{"compound": "vapor-phase SiH4 addition to WO2Cl2 producing W(SiH3O)(OH)Cl2", "method": "transition-state theory with Eckart tunneling on ωB97M-V//ωB97X-D3(BJ)", "remark": "not checked against measurements; needs a change of spin, so may be far slower; may be far slower at low pressure; a path in another spin may be far faster; strong spin-orbit coupling is left out", "decadic logarithm of the infinite-pressure rate coefficient in cm³ s⁻¹ molecule⁻¹ for the singlet route at 100 °C": -43.8, "decadic logarithm of the infinite-pressure rate coefficient in cm³ s⁻¹ molecule⁻¹ for the singlet route at 200 °C": -37.5, "decadic logarithm of the infinite-pressure rate coefficient in cm³ s⁻¹ molecule⁻¹ for the singlet route at 300 °C": -33.3, "decadic logarithm of the infinite-pressure rate coefficient in cm³ s⁻¹ molecule⁻¹ for the singlet route at 400 °C": -30.3}
{"compound": "pristine MgO(100)", "system": "surface Mg atom (bonded to 5 O, and to F of the adsorbate; level with the adsorbate-free surface's top heavy atom) beside reacted F2 (split into 2 × F (on Mg)), adsorption density 0.71 nm⁻²", "method": "PBEsol ΔSCF on r2SCAN+rVV10 geometries", "remark": "its lab check passed, but had no case like this; its calibration, in a metal, may not carry over; other products may be lower", "Mg 2p3/2 XPS binding energy referred to the vacuum level of the surface before adsorption and calibrated to a single measured peak [eV]": 54.06}
{"compound": "Cl-terminated Si(100)-(2×1), one Cl per dimer atom", "system": "etch step (*Si)2GeCl2 + Cl2(g) → (*Si)GeCl3 + *SiCl (Cl2 breaking the Ge-Si back bond; once the site has reacted with 1 Cl2; Ge in place of the reacting Si atom), lateral cell area of 1.18 nm²", "method": "RPBE//r2SCAN+rVV10", "remark": "not checked against measurements; includes the strain of a crowded layer", "initial-state adsorption energy E_ads (negative values indicate binding) [eV]": 0.09, "ΔE from the separated reactants to the product [eV]": -1.13}
{"compound": "hydrolytic Si–N scission mediated by aqueous H3PO4 in a SiF3-NHSiH3 cluster representing silicon nitride", "system": "3 added explicit waters, c(etchant) = 1 mol/L, along the associative path", "method": "ωB97M-V/SMD//B3LYP-D4", "remark": "this method missed its lab check; no saddle was found, so a constrained structure stands in for it", "electronic energy of TS1 (Si–O bond formation) relative to the isolated reactants [kJ mol⁻¹]": -27.1, "electronic energy of the sixth transition state relative to the separated reactants (Si-N breaks) [kJ/mol]": -51.0}